First-principles data

When the N-Ta pair (N_i–Ta_Hf) in monoclinic HfO2 (charge +1, spin 1/2, about C1 symmetry, nucleus: O with 2 Hf at 2.07 Å and 1 Ta at 2.09 Å, 2.61 Å from the atom with the most spin) is calculated with DD-PBE0 on HSE06 geometries (remark: this charge is never the stable one), the a_iso(¹⁷O) is -7.67 MHz, the A_dip(¹⁷O) (A∥ = A_iso + 2A_dip) is -4.58 MHz and the Voronoi spin population of the atom is 0.025 electrons.
When the Nb-Ge pair (Nb_Zr–Ge_Zr) in monoclinic ZrO2 in P21/c (charge -2, spin 1/2, about C1 symmetry, nucleus: O with 3 Zr at 2.12 to 2.31 Å, 1 Nb at 2.18 Å and 1 O at 2.42 Å, 2.18 Å from the atom with the most spin) is calculated with r²SCAN on HSE06 geometries (remark: in a test radical the isotropic part was over 25% off the all-electron value), the a_iso(¹⁷O) is -2.95 MHz and the A_dip(¹⁷O) (A∥ = A_iso + 2A_dip) is -3.60 MHz.
When the O-Hf pair (O_i–Hf_Al) in α-Al2O3 in R-3c (charge +2, spin 1/2, about C1 symmetry, nucleus: O with 4 Al at 1.88 to 2.08 Å and 1 O at 2.16 Å, 2.16 Å from the atom with the most spin) is calculated with DD-PBE0 on HSE06 geometries, the a_iso(¹⁷O) is -44.3 MHz, the A_dip(¹⁷O) (A∥ = A_iso + 2A_dip) is -41.1 MHz, the ¹⁷O CQ is -1.81 MHz and the Voronoi spin population of the atom is 0.237 electrons.